Simulation summary

When a neutral Ru interstitial in Y2RuIn3 (P63/mmc) (36-atom cell, from the pure elements) is calculated with DFT-PBEsol, the E_form is 2.16 eV.
When a neutral In-on-Hf antisite (site 2 of 2) in hafnium indium telluride (Hf2InTe4) (#10) (28-atom cell, μ_i = μ_i(pure element)) is calculated with optB88-vdW (remark: doubtful: it includes the strain energy of another functional's geometry), the E_form is 1.39 eV.
We ran DFT-PBEsol on a neutral Ba vacancy (next to 2 Au and 1 Rh) in Ba8RhAu2Cu (P2/m) (24-atom cell, from the pure elements) and found that its E_form is 1.93 eV.
When a neutral vacant As site (site 2 of 2) in In5N2As2Sb (#8) (30-atom cell, μ_i = μ_i(pure element)) is calculated with DFT-r2SCAN (remark: doubtful: it includes the strain energy of another functional's geometry), the E_form is 0.97 eV.
When a neutral C-on-B antisite in V5B2C (#140) (32-atom cell, μ_i = μ_i(pure element)) is calculated with PET-OMAD-S (machine-learned potential), the E_form is 0.18 eV.
We ran r²SCAN+rVV10+SOC on a neutral H interstitial in Zr2RuGe2 (P4/mbm) (30-atom cell, from the pure elements) (remark: doubtful: it includes the strain energy of another functional's geometry) and found that its E_form is -0.78 eV.
We ran DFT-r2SCAN on a neutral vanadium-on-Fe antisite in V-Mo-Fe compound V6MoFe (#200) (32-atom cell, μ_i = μ_i(pure element)) and found that its E_form is 0.19 eV.
We ran DFT (LDA) on a neutral Rh-on-Hf antisite in Hf-Ir-Rh compound HfIrRh2 (#123) (32-atom cell, μ_i = μ_i(pure element)) and found that its E_form is 3.39 eV.
When a neutral Co-on-Zn antisite in Y2CoZn (Fm-3m) (32-atom cell, from the pure elements) is calculated with PET-OMat-S (machine-learned potential), the E_form is 0.52 eV.
When a neutral vacant W site (site 2 of 2) in tantalum tungsten carbide (Ta2W3C5) (#38) (30-atom cell, μ_i = μ_i(pure element)) is calculated with DFT-r2SCAN, the E_form is 5.07 eV.
We ran DFT-r2SCAN on the neutral Li interstitial in MnAt2 (#12) (At-rich limit, 36-atom supercell) (remark: doubtful: it includes the strain energy of another functional's geometry) and found that its E_form is 0.02 eV.
We ran DFT (LDA) on a neutral H interstitial in Sr3Ag2In9 (C2/m) (28-atom cell, from the pure elements) (remark: doubtful: it includes the strain energy of another functional's geometry) and found that its E_form is 0.00 eV.
When a neutral Zr-on-W antisite in zirconium titanium tungsten silicide (ZrTiW2Si8) (#21) (24-atom cell, μ_i = μ_i(pure element)) is calculated with r²SCAN-L (remark: doubtful: it includes the strain energy of another functional's geometry), the E_form is -0.69 eV.
We ran PET-OMAD-S (machine-learned potential) on the neutral N interstitial in Nb-Ru-Ni-Al compound NbRu5NiAl5 (#119) (24-atom cell, μ_i = μ_i(pure element)) and found that its E_form is 1.38 eV.
We ran MACE-MPA-0 (machine-learned potential) on a neutral Sc vacancy (site 5 of 5) in MgSc14Hf (P4/mmm) (32-atom cell, from the pure elements) and found that its E_form is 1.71 eV.
When the neutral O interstitial in Y-Sc compound YSc7 (#225) (Y-rich limit, 32-atom supercell) is calculated with OFR2 (remark: doubtful: it includes the strain energy of another functional's geometry), the E_form is -6.11 eV.
We ran r²SCAN+SOC on a neutral Sn-on-Te antisite (site 2 of 2) in SnSTe (#5) (24-atom cell, μ_i = μ_i(pure element)) (remark: doubtful: it includes the strain energy of another functional's geometry) and found that its E_form is 0.18 eV.
We ran r²SCAN+SOC on a neutral Ag-on-In antisite (10-fold site) in Sr-Ag-In compound SrAg4In8 (#12) (26-atom cell, μ_i = μ_i(pure element)) (remark: doubtful: it includes the strain energy of another functional's geometry) and found that its E_form is -0.26 eV.
When a neutral Sr-on-Al antisite in strontium lanthanum aluminum oxide (SrLa2AlO) (#123) (30-atom cell, μ_i = μ_i(pure element)) is calculated with DFT-HSE06 (remark: doubtful: it includes the strain energy of another functional's geometry), the E_form is 3.57 eV.
When a neutral vacant Pd site (14-fold site) in Ca-Pd-Ga-Al compound CaPd4Ga2Al (#166) (32-atom cell, μ_i = μ_i(pure element)) is calculated with DFT-r2SCAN, the E_form is 1.68 eV.
We ran rMS-RPBEl on a neutral Sc-on-Pd antisite in full-Heusler PbPd2Sc (32-atom cell, μ_i = μ_i(pure element)) (remark: doubtful: it includes the strain energy of another functional's geometry) and found that its E_form is 0.92 eV.
We ran DFT (LDA) on a neutral vacant Hg site in HgCdSTe (#24) (32-atom cell, μ_i = μ_i(pure element)) (remark: doubtful: it includes the strain energy of another functional's geometry) and found that its E_form is 2.29 eV.
We ran DFT-HSE06 on a neutral Te-on-Zr antisite in Zr2N2Te (#164) (30-atom cell, μ_i = μ_i(pure element)) (remark: doubtful: it includes the strain energy of another functional's geometry) and found that its E_form is 6.84 eV.
We ran PET-OMat-S (machine-learned potential) on a neutral vacant S site (site 6 of 8) in cadmium mercury zinc sulfide (CdHg3Zn4S8) (#156) (48-atom cell, μ_i = μ_i(pure element)) and found that its E_form is 3.19 eV.